DFT results

Compound; Theory; Remark; Nearest Co neighbor distance at the minimum-energy binding site [Å]; Vertical distance above the outermost atom of the clean surface, at the minimum-energy site [Å]; Bader charge q in the most favorable site [e]; Magnitude of the adatom's Hirshfeld magnetic moment (spin only) at the lowest-energy site [Bohr magnetons]; Energy in the hcp hollow less that in the fcc hollow [eV]
lone Mo ad-atom on Co(0001); RPBE; functionals disagree on its spin; 2.23; 1.64; 0.37; 0.95; -0.278